Computed values

Task: estimate the r2SCAN+rVV10 result for SiHMe3 adsorbed on α-cristobalite SiO2(101) with 4.9 single silanols per nm² (undissociated, 0.61 molecules/nm²).
Answer: deformation energy of the surface 0.05 eV, deformation energy of the adsorbate 0.02 eV, interaction energy of the deformed adsorbate and surface -0.49 eV and nonlocal dispersion term of the adsorption energy -0.24 eV

Q: What does r2SCAN+rVV10 give for iPrOH adsorbed on fluorinated α-Al2O3(0001), with 15.3 bridging F per nm² (undissociated, 0.73 molecules/nm²)?
A: The deformation energy of the surface is 0.03 eV, the deformation energy of the adsorbate is 0.00 eV, the interaction energy of the deformed adsorbate and surface is -0.37 eV and the nonlocal dispersion term of the adsorption energy is -0.22 eV.

Task: estimate the r2SCAN+rVV10 result for CF2 adsorbed on Si(110), with one H on each top Si atom (coverage 0.80 per nm², intact) (remark: at best metastable, as a reacted form is lower in r2SCAN+rVV10; a bond of the surface opens).
Answer: deformation energy of the surface 2.75 eV, deformation energy of the adsorbate 0.06 eV, interaction energy of the deformed adsorbate and surface -3.09 eV, nonlocal dispersion term of the adsorption energy -0.09 eV, zero-point energy change on adsorption 0.08 eV and highest harmonic wavenumber of the adsorbate 1275 cm-1

Task: estimate the r2SCAN+rVV10 result for adsorbed NH₃ on a bare monoclinic HfO₂ (001) surface (undissociated, 0.95 molecules/nm²) (remark: the surface is metastable, as it has a lower form).
Answer: deformation energy of the surface 0.20 eV, deformation energy of the adsorbate 0.01 eV, interaction energy of the deformed adsorbate and surface -1.85 eV, nonlocal dispersion term of the adsorption energy -0.17 eV, zero-point energy change on adsorption 0.12 eV and highest harmonic wavenumber of the adsorbate 3540 cm-1